Within DFT-PBEsol, Ti2MoCoIr2Si3 [#38] is found to have a DOS within ~0.2 eV of EF of 0.735 states/eV per atom.
Cu2ZrSe2Te [Imm2] was studied in HSEsol, where its calculated smallest valence-to-conduction band gap at the same k-point equals 1.167 eV.
Within BLYP, K2ScTlBr6 [#146] (remark: doubtful: it includes the strain energy of another functional's geometry) is found to have a heat of formation of -1.90 eV/atom.
Within rSCAN, Y2MnS4 [#227] (ε_[001] = +2%, uniaxial) is found to have a directionally averaged hole effective mass (harmonic mean) of 0.513 mₑ and a largest single-site spin moment (m_max) of 4.372 μ_B.